DFT results

| formula | symmetry | case | method | remark | result |
|---|---|---|---|---|---|
| fluorite-type Al2Cu | - | neutral aluminum vacancy defect (v_{Al}), 24-atom cell | GGA-PBE | - | mean density of states in a window of roughly ±0.4 eV centred on EF 0.330 states/eV per atom |
| NiPtCo2Al8 | P422 | - | r²SCAN | - | mean density of states in a window of roughly ±0.4 eV centred on EF 0.443 states/eV per atom; mixing enthalpy with respect to I422 PtCoAl4 and I422 NiCoAl4 -2.727 meV per atom |
| NbMoSe4 | P-3m1 | - | LAK | doubtful | mean density of states in a window of roughly ±0.4 eV centred on EF 0.355 states/eV per atom |
| Au2Bi | Fd-3m, No. 227 | neutral gold-on-bismuth antisite defect (Au_{Bi}), 24-atom cell | GGA-PBEsol | - | mean density of states in a window of roughly ±0.4 eV centred on EF 0.293 states/eV per atom |
| MnP-type NiGe(010) surface | - | 7.0 Å film | LDA | - | mean density of states in a window of roughly ±0.4 eV centred on EF 0.550 states/eV per atom |
| Y2BiO2 | I4/mmm, No. 139 | nitrogen-on-oxygen substitution (N_{O}), under -0.75% of biaxial strain in the (001) plane (on the ordered crystal's own axes), 1 in 10 | GGA-PBEsol | - | mean density of states in a window of roughly ±0.4 eV centred on EF 0.138 states/eV per atom |
| Sn3Ge4C3 | Cm, No. 8 | - | LDA | - | mean density of states in a window of roughly ±0.4 eV centred on EF 0.154 states/eV per atom |
| NbWS2Se2 | Pmm2, No. 25 | chlorine-on-selenium substitution (Cl_{Se}) (next to 1 Nb and 2 W), 25% Cl | AM05 | doubtful | mean density of states in a window of roughly ±0.4 eV centred on EF 0.258 states/eV per atom |